Relaxed structures from a DFT study of the gas-phase ligand exchange WH2(O)F2 + BH3 → WH3(O)F + BH2F

They can include metastable forms and fragments. Learned potentials proposed many of the starting structures.

The products' complex (1 B, 2 F, 5 H, 1 O and 1 W atoms, singlet), relaxed in ωB97X-D3(BJ):
10
pbc="F F F"
W 0.935 -0.058 -0.125
F -2.261 -0.469 0.815
F -0.501 1.042 0.961
H 1.958 -1.321 0.292
H 1.763 0.095 1.355
O 1.877 0.785 -1.204
B -1.579 0.45 0.098
H -0.811 -0.256 -0.782
H 0.762 -1.563 -0.878
H -2.143 1.295 -0.531

The products' complex (1 B, 2 F, 5 H, 1 O and 1 W atoms, singlet), relaxed in ωB97X-V:
10
pbc="F F F"
W 0.934 -0.059 -0.125
F -2.261 -0.467 0.817
F -0.5 1.041 0.959
H 1.96 -1.321 0.29
H 1.759 0.095 1.357
O 1.876 0.785 -1.204
B -1.58 0.451 0.099
H -0.806 -0.258 -0.78
H 0.763 -1.563 -0.881
H -2.146 1.296 -0.531

The products' complex (1 B, 2 F, 5 H, 1 O and 1 W atoms, singlet), relaxed in ωB97X-D3(BJ):
10
pbc="F F F"
W 0.58 0.355 0.562
F 1.853 1.201 -0.526
F 0.616 -1.331 -1.135
H -0.892 0.966 1.127
H 0.578 1.771 1.465
O 1.098 -0.622 1.817
B -0.683 -0.761 -0.978
H -1.639 -1.316 -1.421
H -0.915 -0.724 0.338
H -0.597 0.461 -1.247

The reactants' complex (1 B, 2 F, 5 H, 1 O and 1 W atoms, singlet), relaxed in ωB97X-D3(BJ):
10
pbc="F F F"
W 0.765 0.081 -0.378
F 1.375 1.339 0.857
F 0.843 -1.717 -0.869
H -1.201 -0.564 -0.624
H 2.426 -0.284 -0.243
O 0.746 0.903 -1.83
B -1.284 -0.073 0.523
H -0.401 -0.618 1.219
H -2.356 -0.171 1.025
H -0.912 1.104 0.317
